Computed values

r²SCAN run on intermetallic W₆Ni₇ (space group R3̄m, rhombohedral) finished: average DOS within approximately ±0.4 eV of the Fermi level = 1.019 states/eV per atom
r²SCAN+D3(BJ)+SOC run on La2Pd4CuGa3 (space group P-4m2) finished: average DOS within approximately ±0.4 eV of the Fermi level = 0.612 states/eV per atom